Crystal & Symmetry & Method & Result \\
\hline
ordered Zr$_{1.5}$Ti$_{0.5}$Sb & P$\bar{4}$m2 & DFT (PBEsol) & average volume per atom 21 Å^3/atom \\
TaHSe2 & R3m & hybrid DFT (HSE06) & calculated band gap 2.2 eV \\
Ca1 Hf1 Na2 O4 & C2 & DFT (r2SCAN) & net spin moment 0.0 μB per atom \\
Cd1 Pb1 Pt1 & F$\bar{4}$3m & r²SCAN with the coupling to phonons & r2SCAN Sommerfeld coefficient 3.47 mJ/(mol K²) \\